orthorhombic Co₃Pr₂Ge₅ (Ibam) by GGA-PBE -> E_form -0.57 eV atom⁻¹